Relaxed structures from a DFT study of Pb on Al's site in GaAlAs2 (P-4m2)

They can include metastable forms and reference structures, such as a clean host or a free molecule. Learned potentials proposed many of the starting structures, and made any amorphous part.

A periodic cell (Al11As24Ga12Pb, charge -1), relaxed in r2SCAN:
48
Lattice="-4.0142 -8.0284 -5.6691 4.0142 -8.0284 5.6691 -8.0284 4.0142 5.6691" pbc="T T T"
Al -5.952 -6.068 -2.887
Al -2 -10.091 -2.785
As -5.979 -4.078 -1.492
As -2.006 -12.092 -1.425
As -6.034 -8.025 -1.403
As -2.094 -8.335 -1.197
As -2.065 -3.741 -1.247
Ga -8.007 -4.073 -0.124
Ga -0.006 -12.062 0.008
Ga -4.007 -12.046 0.012
Ga -0.032 -8.088 0.049
Ga -0.018 -3.924 0.029
Ga -4.088 -8.069 0.098
Ga -4.071 -3.951 0.056
As -7.565 -1.994 0.974
As 0.024 -14.078 1.363
As -8.057 -6.007 1.407
As -4.018 -5.997 1.43
As 0.019 -5.992 1.357
As -4.055 -10.073 1.495
As 0.012 -10.075 1.465
As -3.961 -1.959 1.474
As 0.043 -1.971 1.476
Al -6.043 -6.012 2.81
Al -1.958 -5.964 2.779
Al -5.985 -1.979 2.797
Al -6.068 -10.062 2.851
Al -2.011 -10.039 2.86
Al 2.003 -9.993 2.857
Pb -9.674 -2.039 2.913
Al -1.958 -1.992 2.863
As -6.056 -12.082 4.213
As -6.05 -8.021 4.208
As -1.953 -7.958 4.16
As 2.015 -7.998 4.225
As -6.085 -4 4.216
As -2.003 -4.001 4.248
As -6.074 0.017 4.225
Ga -3.985 -7.961 5.534
Ga -4.052 -4.008 5.631
Ga 0.013 -8.02 5.656
Ga -4.056 0.012 5.651
As -4.047 -6.022 7.051
As 0.01 -6.031 7.094
As -4.032 -2.007 7.056
Al -2.027 -6.031 8.454
Al -6.029 -2.009 8.485
Ga -4.02 -4.026 11.326
